Calculated properties

Q: What does PBEsol ΔSCF on r2SCAN+rVV10 geometries give for an F atom (bonded to 2 Hf of the surface) of reacted XeF2 (split into Xe (with no bond to the surface) and 2 × F (on Hf)) on a-HfO2 (6.7 F/nm²) (0.84 nm⁻² coverage) (remark: not checked against measurements; one small patch, and a learned potential made the glass; the surface is metastable, as it has a lower form; other products may be lower)?
A: The core-level F 1s binding-energy shift (relative to F bonded to Xe in gaseous XeF2) is 0.01 eV.